## orthorhombic dicobalt silicide
r2SCAN+DMFT at 600 K with a fixed double counting, paramagnetic results
band gap of the paramagnetic state from DMFT: 0.0 eV
largest DMFT instantaneous local moment m_inst along the spin quantisation axis: 1.37 Bohr magnetons
largest persistent on-site moment along one axis in the paramagnetic DMFT solution: 0.24 Bohr magnetons
experimental value: band gap = 0 eV (metallic, no gap)

## ZrPtGe in F-43m
hybrid DFT (HSE06) results
calculated min. direct gap: 2.47 eV
crystal density: 10.24 g cm⁻³
E_hull (compound itself excluded from the hull): -231 meV/atom

## ScTi2N2 in C2/m
DFT (r2SCAN) results
heat of formation: -1.7 eV atom⁻¹

## iron aluminum germanide (Fe14AlGe) in Cmmm
DFT (r2SCAN) results
crystal density: 7.66 g cm⁻³
E_hull (compound itself excluded from the hull): 30 meV/atom
cohesive energy E_c: 4.60 eV atom⁻¹
density of states at the Fermi energy: 0.53 per eV per atom

## rock-salt MnN in Fm-3m
DFT (r2SCAN) results
shear modulus: 130 GPa
elastic modulus: 322 GPa

## Al2CS in R-3m
diffusion Monte Carlo on cohesion (with LDA's fixed nodes, against r2SCAN) results
DMC correction to the cohesive energy: -0.01 eV atom⁻¹

## YZrN2 in R-3m
DFT (r2SCAN) results
crystal density: 6.57 g cm⁻³
E_hull (compound itself excluded from the hull): -7 meV/atom
cohesive energy E_c: 6.82 eV atom⁻¹
density of states at the Fermi energy: 0.23 per eV per atom

## barium bismuth oxide (Ba3Bi2O8) in R-3m
r2SCAN+rVV10 results
B_0: 71 GPa